Calculated properties

Task: estimate the r2SCAN+rVV10 result for trigonal W2KrTe4 (P-3m1).
Answer: net magnetic moment μ 0.0 Bohr magnetons per atom

Q: What does r2SCAN+rVV10 give for orthorhombic BrF5 (Cmc2_1)?
A: The net magnetic moment μ is 0.0 Bohr magnetons per atom.

Q: What does DFT (r2SCAN) give for trigonal K2NiSn3As4 (P-3m1)?
A: The net magnetic moment μ is 0.0 Bohr magnetons per atom.

Q: What does DFT (r2SCAN) give for NiCo2O2(BO3) (P2/m) (remark: the magnetic order is undecided)?
A: The net magnetic moment μ is 0.1 Bohr magnetons per atom.

Q: What does DFT (r2SCAN) give for chalcopyrite ZnGeP2 (I-42d)?
A: The net magnetic moment μ is 0.0 Bohr magnetons per atom.

Q: What does r2SCAN+rVV10 give for Ba2CoTaSe6 (P-3m1)?
A: The net magnetic moment μ is 0.0 Bohr magnetons per atom.

Q: What does DFT (PBE) give for tetragonal Cr2TiO6 (P4_2/mnm)?
A: The net magnetic moment μ is 0.4 Bohr magnetons per atom.

Task: estimate the DFT (r2SCAN) result for tetragonal AlTaO4 (I4_1/a).
Answer: net magnetic moment μ 0.0 Bohr magnetons per atom

Q: What does DFT (r2SCAN) give for tetragonal LuU4N5 (I4/mmm) (remark: the magnetic order is undecided)?
A: The net magnetic moment μ is 0.0 Bohr magnetons per atom.

Task: estimate the DFT (r2SCAN) result for hexagonal SrZn5 (P6/mmm).
Answer: net magnetic moment μ 0.0 Bohr magnetons per atom

Q: What does DFT (PBE) give for orthorhombic GaSCl (Pca2_1)?
A: The net magnetic moment μ is 0.0 Bohr magnetons per atom.

Task: estimate the DFT (r2SCAN) result for orthorhombic GeOsS (Pmn2_1).
Answer: net magnetic moment μ 0.0 Bohr magnetons per atom

Q: What does r2SCAN+rVV10 give for monoclinic FeOCl·H2O (P2_1)?
A: The net magnetic moment μ is 0.0 Bohr magnetons per atom.

Task: estimate the DFT (PBEsol) result for tetragonal SmMnCoSi2 (I-4m2) (remark: 4f moments left out).
Answer: net magnetic moment μ 0.0 Bohr magnetons per atom

Task: estimate the hybrid DFT (HSE06) result for monoclinic CaHf(PO4)2 (C2/m).
Answer: net magnetic moment μ 0.0 Bohr magnetons per atom

Task: estimate the r2SCAN+rVV10 result for CaC3Cl2 (P-3m1).
Answer: net magnetic moment μ 0.0 Bohr magnetons per atom

Task: estimate the DFT (r2SCAN) result for Ba2C2O (P-3m1).
Answer: net magnetic moment μ 0.0 Bohr magnetons per atom

Task: estimate the r2SCAN+rVV10 result for cubic RbCdF3 (Pm-3m).
Answer: net magnetic moment μ 0.0 Bohr magnetons per atom

Q: What does DFT (PBE) give for NaGeN (P63mc)?
A: The net magnetic moment μ is 0.0 Bohr magnetons per atom.

Task: estimate the DFT (r2SCAN) result for hexagonal Y3Rh2IrSn3 (P-62m).
Answer: net magnetic moment μ 0.0 Bohr magnetons per atom

Q: What does r2SCAN+rVV10 give for cubic NpPtSn (F-43m)?
A: The net magnetic moment μ is 0.0 Bohr magnetons per atom.

Q: What does r2SCANh give for tetragonal LuSF (P4/nmm)?
A: The net magnetic moment μ is 0.0 Bohr magnetons per atom.

Q: What does DFT (r2SCAN) give for tetragonal RaSrHf2O6 (P4_2/mcm)?
A: The net magnetic moment μ is 0.0 Bohr magnetons per atom.

Task: estimate the r2SCAN+rVV10 result for tetragonal LaBiOS2.
Answer: net magnetic moment μ 0.0 Bohr magnetons per atom